| Compound | Case | Method | Remark | Result |
|---|---|---|---|---|
| dissociation of adsorbed MoO₂Br₂ into adsorbed MoOBr₂ and O on Al-precovered Mo(321) (5.4 Al atoms per nm²) | slab area 1.11 × 10⁻¹⁴ cm² per cell | optB88-vdW//rev-vdW-DF2 | the same calculation in rev-vdW-DF2 missed its lab check on clean surfaces' barriers; it may split as it lands | transition-state energy relative to the adsorbed reactant 0.35 eV |
| reaction Al(C2H5)2(Cp)* → Al(C2H5)(Cp)* + C2H5* on Al-terminated NiAl(100) | - | rev-vdW-DF2 | this method missed its lab check; an adsorbate's ring lies on the surface, and has nearly left its metal | transition-state energy relative to the adsorbed reactant 0.43 eV |
| Ti(C₆H₆)₂(ads) → Ti(C₆H₆)(ads) + C₆H₆(ads) on C54-TiSi₂(131), Si/Ti-terminated, Miller indices referred to axes a < b < c | - | RPBE//rev-vdW-DF2 | the saddle is mainly another motion than the bond's breaking | transition-state energy relative to the adsorbed reactant 1.08 eV; apparent activation energy relative to the gas-phase reactant 0.88 eV |
| H₂* dissociation to 2 H* on PF₃/Ru(0001) at a coverage of 2.9 PF₃/nm² | slab area 1.02 × 10⁻¹⁴ cm² per cell | r²SCAN+rVV10//rev-vdW-DF2 | the same calculation in rev-vdW-DF2 missed its lab check on clean surfaces' barriers | transition-state energy relative to the adsorbed reactant 0.02 eV; reverse activation energy relative to the separately adsorbed products 0.66 eV; apparent activation energy relative to the gas-phase reactant -0.67 eV; coverage-induced shift of the transition-state energy from its clean-surface value, both relative to the gas phase 0.00 eV |
| Hf(NH₃)Br₂(ad) → Hf(HBr)(NH₂)Br(ad) on HfN(100) (Hf/N-terminated) | - | optB88-vdW//rev-vdW-DF2 | the same calculation in rev-vdW-DF2 missed its lab check; only an estimate, as no saddle converged | transition-state energy relative to the adsorbed reactant 1.61 eV |
| the reaction Ni(iPr-dad)2* → Ni(CH3CH(CH3)NCHCHNC(CH3)CH3)(iPr-dad)* + H* on Ni/Si-terminated NiSi(111) precovered with 2.6 Si per nm² | 1.54 nm² cell, iPr-dad: 1,4-diisopropyl-1,4-diazabutadiene | optB88-vdW//rev-vdW-DF2 | the same calculation in rev-vdW-DF2 missed its lab check on clean surfaces' barriers; DFT didn't follow the whole path | transition-state energy relative to the adsorbed reactant 0.59 eV; apparent activation energy relative to the gas-phase reactant -1.48 eV |
| elementary step AlI₂* → AlI* + I* on D0₂₃-type ZrAl₃(110) with Al termination | - | r²SCAN+rVV10//rev-vdW-DF2 | the same calculation in rev-vdW-DF2 missed its lab check | transition-state energy relative to the adsorbed reactant 0.18 eV |
| the reaction RuO4* → RuO3* + O* on Ru/Si-terminated CsCl-type RuSi(110) precovered with 6.2 Cl per nm² | 0.97 nm² cell | r²SCAN+rVV10//rev-vdW-DF2 | the same calculation in rev-vdW-DF2 missed its lab check on clean surfaces' barriers; the surface itself rearranges; the layer rearranges into a higher form than its reference, and a lower one may exist; the saddle has no imaginary mode on a rigid slab; the search may have missed a lower arrangement of the layer | transition-state energy relative to the adsorbed reactant 0.25 eV |
| bond scission of adsorbed CH₃CH₂CH₂CH that gives CH₃CH₂CH₂C* and H* on iridium (100) | - | optB88-vdW//rev-vdW-DF2 | the same calculation in rev-vdW-DF2 missed its lab check | transition-state energy relative to the adsorbed reactant 0.24 eV |
| reaction TiCpCl3* → TiCl3* + (Cp)* on Al-terminated γ-TiAl(110) precovered with 7.3 Cl per nm² | slab area 1.37 × 10⁻¹⁴ cm² per cell | rev-vdW-DF2 | this method missed its lab check on clean surfaces' barriers; the surface itself rearranges; the layer rearranges into a lower form than its reference; the program warned about an electronic state; counts from the reactant's rearranged layer; the search may have missed a lower arrangement of the layer; may include a further rebuilding of the surface; the layer is metastable; a lower path may have been missed; only an estimate, as no saddle converged | transition-state energy relative to the adsorbed reactant 2.51 eV |
| the reaction PF2O* → PFO* + F* on Rh(100) | - | RPBE//rev-vdW-DF2 | - | transition-state energy relative to the adsorbed reactant 0.99 eV |
| the reaction Al(acac)Cl* → Al(acac)* + Cl* on Al/Cu-terminated θ-CuAl2(101) | acac: acetylacetonate | optB88-vdW//rev-vdW-DF2 | the same calculation in rev-vdW-DF2 missed its lab check; the top lies below the separated reactants or products | transition-state energy relative to the adsorbed reactant 0.69 eV |